Computed values

When initially clean monoclinic WO₃(001) with 2.8 HCl per nm² adsorbed (periodic surface cell, 1.08 nm² in area) is calculated with r²SCAN+rVV10, the mean Bader charge before the modification (surface O bonded to 1 H of the added atoms) is -0.80 e and the mean Bader charge after the modification (surface O bonded to 1 H of the added atoms) is -1.08 e.
We ran dielectric-dependent r²SCAN hybrid on r²SCAN geometries on Sn_C at the 90° Shockley partial in C [Fd-3m] (Burgers vector 1/6⟨112⟩, line along ⟨110⟩, glide plane (111), core structure: glide set, with the double-period reconstruction, one defect per 10.1 Å of line) (remark: the same calculation in r2SCAN missed its lab check in Si; the core shifts or is rebuilt, so it depends on the defects' spacing) and found that its binding energy to the dislocation (positive if they attract, charge 0) is 5.00 eV.
We ran r²SCAN ΔSCF on HSE06 geometries on a Zn atom (bonded to 3 O at 1.92 to 2.06 Å, 1 Zn at 2.44 Å and 1 In at 2.95 Å; 1.5 Å from the defect's centre; 5.4 Å into the amorphous In3GaZn2O8 from the interface) at an O vacancy (charge 0; 5.2 Å into the amorphous In3GaZn2O8 from the interface) in a stack of a-Al₂O₃ on a-In₃GaZn₂O₈ (remark: atoms' shifts narrowly missed their lab check; one small model of the interface) and found that its core-level Zn 2p binding-energy shift (relative to the mean line inside the amorphous In3GaZn2O8 without the defect) is 0.17 eV.
We ran HSE06 on interstitial H near the interface of Si3N4 on the polar faces of Al0.25Ga0.75N (2.0 Å into the amorphous Si3N4 from interface 2, the N face, (000-1), of Al0.25Ga0.75N against Si3N4, bonded to 1 N at charge +1, bonded to 1 N at charge -1) (remark: one site in one model; the defect moves or rebonds away from this site; the H stays a proton, with its electrons on the stack's own atoms) and found that its net spin moment (charge state 0) is 1 μB, its length of the H atom's shortest bond, to N (charge state 0) is 1.027 Å, its intrinsic atomic orbital (IAO) charge of the H atom (charge state 0) is 0.31 e and its largest Hirshfeld spin of one atom, on Si (charge state 0) is 0.43 μB.
We ran optB88-vdW//rev-vdW-DF2 on the surface reaction SiH₄_ads → SiH₃_ads + H_ads on Ru(10-15) with 5.9 × 10¹⁴ cm⁻² of preadsorbed Si (slab area 1.35 × 10⁻¹⁴ cm² per cell) (remark: not checked against measurements; it may split as it lands) and found that its reaction energy (each species adsorbed separately) is -0.98 eV.
We ran transition-state theory on r²SCAN+rVV10 with PBEsol's prefactor on an isolated Y adatom on Rh(111) (remark: this method missed its lab check on barriers; the slab's magnetism may be an artefact) and found that its rate per path of hopping in the easiest direction (25 °C) is 1.7e+09 s⁻¹, its rate per path of hopping in the easiest direction (100 °C) is 7e+09 s⁻¹, its rate per path of hopping in the easiest direction (250 °C) is 3.4e+10 s⁻¹ and its rate per path of hopping in the easiest direction (400 °C) is 8.2e+10 s⁻¹.
When the Sn–Zn complex (Sn_Ga–Zn_Ga) in GaAs (charge 0, atom: Zn with 4 As at 2.43 to 2.45 Å, part of the defect) is calculated with PBEsol ΔSCF on r²SCAN geometries (remark: such values missed their lab check, which had only other elements; one k-point can split like atoms by about 0.3 eV), the core-level Zn 2p binding-energy shift (relative to Zn on Ga's site at charge -1) is 0.27 eV.
When interstitial F next to interstitial H in CaF2 [Fm-3m] (charge 0, C3v symmetry, atom: the defect's H, with 1 F and 3 Ca as neighbours) is calculated with r²SCAN, the distance H···F (to the nearest acceptor that the F-H faces) is 1.33 Å, the distance F···F (to the nearest acceptor that the F-H faces) is 2.32 Å and the angle F-H···F (to the nearest acceptor that the F-H faces) is 179 degrees.
We ran ωB97M-V//ωB97X-D3(BJ) on the vapor-phase conversion of RhCl(CO) into RhH(SH)Cl(CO) via H₂S oxidative addition and found that its Eckart tunneling factor at the highest transition state (100 °C, singlet path) is 1, its Eckart tunneling factor at the highest transition state (200 °C, singlet path) is 1, its Eckart tunneling factor at the highest transition state (300 °C, singlet path) is 1 and its Eckart tunneling factor at the highest transition state (400 °C, singlet path) is 1.
When the C–C complex (C_Si–Cᵢ) in 4H-SiC [P6₃mc] (4H polytype, charge +1, spin 1/2, on the quasi-cubic site of Si, about Cs symmetry, nucleus: C with 1 C at 1.47 Å and 3 Si at 1.90 to 2.02 Å, 2.34 Å from the atom with the most spin) is calculated with HSE06, the isotropic ¹³C hyperfine coupling a is 51.4 MHz, the axial ¹³C hyperfine coupling b (A∥ = a + 2b) is 4.02 MHz, the net spin on the atom (in its Voronoi cell) is 0.042 electrons, the net s spin on the atom (in its PAW sphere) is 0.007 electrons and the net p spin on the atom (in its PAW sphere) is 0.020 electrons.
When the etch step (*Ge)2(*GeCl)SiCl + Cl(g) → (*Ge)(*GeCl)SiCl2 + *Ge• (Cl• breaking the Si-Ge back bond, from the Si side) on Si₀.₅Ge₀.₅(100)-(2×1) surface, each dimer atom capped by one Cl (Si site with initial d(Si–Cl) = 2.04 Å and d(Si–Ge) = 2.38, 2.39, 2.46 Å, 1.22 nm² supercell) is calculated with RPBE//r²SCAN+rVV10 (remark: r2SCAN+rVV10 missed its lab check on barriers; one random arrangement of the alloy; semilocal DFT tends to lower or remove radicals' barriers; the saddle may be that of another motion), the activation barrier (from the adsorbed state) is -0.01 eV.
When a Mo substitutional on Ga in beta-Ga₂O₃ (Ga site, CN = 6 (O), d_avg = 2.00 Å, M = 2 μB (q = +1), 3 μB (q = 0)) is calculated with HSE06 + one-dimensional multiphonon theory (remark: from an extrapolated curve; other routes probably dominate; such values missed their lab check badly, and real capture can be far faster), the direct multiphonon capture cross-section at 300 K (electron capture at charge +1) is 7e-15 cm², the direct multiphonon capture cross-section at 150 K (electron capture at charge +1) is 1.5e-14 cm², the direct multiphonon capture cross-section at 450 K (electron capture at charge +1) is 4.3e-15 cm², the direct multiphonon capture coefficient at 300 K (electron capture at charge +1) is 1.6e-07 cm³/s and the activation energy of the capture cross-section near 300 K (electron capture at charge +1) is -0.03 eV.
We ran r²SCAN+rVV10 on a surface Zn atom (bonded to 2 F and O, and to Cl of the adsorbate; 1.4 Å below the adsorbate-free surface's top heavy atom) beside intact adsorbed HfCl4 on wurtzite ZnO(10-10) fluorinated to 11.9 F/nm² (surface coverage 0.75 nm⁻²) (remark: the surface is metastable, as it has a lower form; at best metastable, as a reacted form is lower; a bond of the surface opens) and found that its shortest bond length Zn-F is 1.87 Å, its longest bond length Zn-F is 2.06 Å, its bond length Zn-O is 1.92 Å and its bond length Zn-Cl (to the adsorbate) is 2.51 Å.
When interstitial O atom in the vicinity of the a-Al₂O₃/a-InGaZnO₄ interface (6.0 Å from interface 2 on the amorphous InGaZnO₄ side, 2 O neighbours at q = +2, 1 Ga, 3 In and 1 Zn neighbours at q = -2) is calculated with HSE06 (remark: one site in one model; this method missed its lab check), the isotropic O-17 hyperfine coupling of the atom with the most spin (charge state -1) is -50.2 MHz.
When F transfer to the surface (TaF₅* → TaF₄* + F*) on the Si-terminated TaSi₂(10-12) slab with a preadsorbed Ta layer of 17.7 atoms nm⁻² (slab area 1.53 × 10⁻¹⁴ cm² per cell) is calculated with harmonic transition-state theory on RPBE//rev-vdW-DF2 (remark: the layer has a lower arrangement that the search missed; the surface itself rearranges; a lower path, on which other bonds change too, may exist; may be too fast, as any rise to the separated fragments isn't counted), the log10 of the reaction probability per collision from the gas (300 °C) is 0.0.
We ran optB88-vdW//rev-vdW-DF2 on SiH₄ on Ni/Si-terminated NiSi(111) in the presence of preadsorbed chlorine (6.9 × 10¹⁴ atoms/cm²) (slab area 1.16 × 10⁻¹⁴ cm² per cell) (remark: the same calculation in rev-vdW-DF2 missed its lab check on clean surfaces) and found that its adsorption energy (negative if bound) is -0.30 eV.